{"compound": "monoclinic intermetallic Cu5Au3Zn3", "space_group": "No. 8", "method": "r²SCAN", "copper 3d occupation number per atom": 9.8, "occupied Cu 3d band center relative to the Fermi level [eV]": -2.79, "gold 5d occupation number per atom": 9.8, "occupied Au 5d band center relative to the Fermi level [eV]": -4.97, "zinc 3d occupation number per atom": 10, "occupied Zn 3d band center relative to the Fermi level [eV]": -7.68}
{"compound": "monoclinic C15H12O2", "space_group": "No. 4", "method": "r2SCAN+rVV10", "energy above hull (E_hull) [meV per atom]": 177, "cohesion energy [eV per atom]": 5.28, "crystal density [g/cc]": 1.41}
{"compound": "orthorhombic intermetallic ScNiRu", "space_group": "No. 74", "method": "r²SCAN", "scandium 3d occupation number per atom": 1.8, "occupied Sc 3d band center relative to the Fermi level [eV]": -2.25, "nickel 3d occupation number per atom": 8.8, "occupied Ni 3d band center relative to the Fermi level [eV]": -2.08, "ruthenium 4d occupation number per atom": 7.4, "occupied Ru 4d band center relative to the Fermi level [eV]": -2.84}
{"compound": "monoclinic Cu2NpSb2O4Se2", "space_group": "No. 12", "method": "r²SCAN", "volume [Å³ per atom]": 16.4}
{"compound": "rhombohedral intermetallic Nb3Fe8Zn", "space_group": "No. 160", "method": "r²SCAN", "niobium 4d occupation number per atom": 4.4, "occupied Nb 4d band center relative to the Fermi level [eV]": -2.53, "iron 3d occupation number per atom": 6.8, "occupied Fe 3d band center relative to the Fermi level [eV]": -2.58, "zinc 3d occupation number per atom": 9.9, "occupied Zn 3d band center relative to the Fermi level [eV]": -7.24}
{"compound": "cubic rubidium silver zinc fluoride (Rb4AgZn3F12)", "space_group": "No. 229", "method": "r²SCAN", "free-carrier plasma frequency [eV]": 1.07, "root-mean-square Fermi velocity [×10⁵ m/s]": 1.67, "ρ0λ product [×10⁻¹⁶ Ω m²]": 74.8, "charge-current spin polarization Pj [%]": -100}
{"compound": "cubic tantalum oxide (TaO)", "space_group": "No. 221", "method": "r²SCAN", "lightness (L*)": 75, "a* coordinate in CIELAB color space": 6, "b*": -6, "colour coordinate C* (CIELAB)": 8}
{"compound": "tetragonal intermetallic CaY5Al4", "space_group": "No. 123", "method": "r²SCAN", "width of the hyperbolic region [eV]": 0.00, "average interband contribution to Im(ε) in the 800–2500 nm range": 37}
{"compound": "orthorhombic intermetallic Ti2Co2Sn", "space_group": "No. 65", "method": "r²SCAN", "electronic DOS at the Fermi energy [per eV per atom]": 0.60}
{"compound": "rhombohedral intermetallic Ba2CuGa", "space_group": "No. 160", "method": "r2SCAN+rVV10", "avg. Bader vol. (Ba) [Å³]": 48.8, "avg. Bader vol. (Cu) [Å³]": 23.7, "avg. Bader vol. (Ga) [Å³]": 30.1}
{"compound": "tetragonal Cs2HgSeBr6", "space_group": "No. 139", "method": "r2SCAN+rVV10 shifted to the HSE06 gap", "n(E ⊥ c) at 589 nm": 2.82, "c-axis refractive index at 589 nm": 3.78}
{"compound": "orthorhombic Gd3IrGa2AlGe2", "space_group": "No. 38", "method": "r²SCAN", "ρ × λ (worst axis) [×10⁻¹⁶ Ω m²]": 45.4}
{"compound": "trigonal MgIrAsO6", "space_group": "No. 163", "method": "r²SCAN", "volume [Å³ per atom]": 10.5}
{"compound": "cubic intermetallic Zr6PdGa", "space_group": "No. 200", "method": "r²SCAN", "bulk modulus B0 [GPa]": 108}
{"compound": "orthorhombic calcium scandium fluoride (CaScF5)", "space_group": "No. 71", "method": "r²SCAN", "Pugh's ratio B/G": 2.46, "longitudinal elastic wave velocity (vl) [km s⁻¹]": 6.59, "shear wave velocity [km s⁻¹]": 3.38, "mean sound speed [km s⁻¹]": 3.79, "ΘD [K]": 448, "theoretical minimum κL [W m⁻¹ K⁻¹]": 1.2}
{"compound": "tetragonal hafnium titanium silicide (HfTiSi)", "space_group": "No. 129", "method": "r²SCAN", "bulk modulus B0 [GPa]": 144}
{"compound": "orthorhombic lanthanum gold germanide (La2Au3Ge)", "space_group": "No. 69", "method": "r²SCAN", "volume-normalized absorption cross section of a small nanosphere in water (400–700 nm) [μm²/μm³]": 23, "volume-normalized absorption cross section of a small nanosphere in water (700–1350 nm) [μm²/μm³]": 6.3}
{"compound": "BaCu6As2", "space_group": "P4/mmm", "method": "r²SCAN", "ε′(633 nm)": 0.50, "imaginary dielectric function ε2(633 nm)": 14}
{"compound": "orthorhombic lithium cerium silicide (LiCeSi2)", "space_group": "No. 62", "method": "r²SCAN", "formation enthalpy [eV per atom]": -0.63}
{"compound": "orthorhombic lanthanum hafnium vanadium nitride (La2HfVN5)", "space_group": "No. 36", "method": "r²SCAN", "electron effective mass along a [m₀]": 0.38, "electron effective mass along the c axis [m₀]": 0.57, "effective electron mass in the b direction [m₀]": 1.9}
{"compound": "orthorhombic barium lanthanum silicide (BaLaSi2)", "space_group": "No. 63", "method": "r²SCAN", "normalized volume derivative of the magnetic moment, (V/M)(dM/dV)": 1.20, "inverse volume compressibility [GPa]": 41.3}
{"compound": "Y2ScPt2In3", "space_group": "Amm2", "method": "r²SCAN", "4d-projected local density of states at the Fermi level per eV per yttrium atom": 0.69, "3d-projected local density of states at the Fermi level per eV per scandium atom": 0.80, "5d-projected local density of states at the Fermi level per eV per platinum atom": 0.13, "5s-projected local density of states at the Fermi level per eV per indium atom": 0.033, "5p-projected local density of states at the Fermi level per eV per indium atom": 0.42}
{"compound": "monoclinic C12H10CoN6O6", "space_group": "No. 14", "method": "r2SCAN+rVV10", "magnetic moment per atom [μ_B/atom]": 0.09}
{"compound": "triclinic Mn7(PO4)6", "space_group": "No. 2", "method": "r2SCAN+U", "manganese 3d occupation number per atom": 5.0, "manganese 3d band centre (filled states only, valence band top at zero) [eV]": -3.26, "phosphorus 3p occupation number per atom": 1.0, "phosphorus 3p band centre (filled states only, valence band top at zero) [eV]": -6.28, "oxygen 2p occupation number per atom": 5.1, "oxygen 2p band centre (filled states only, valence band top at zero) [eV]": -4.11}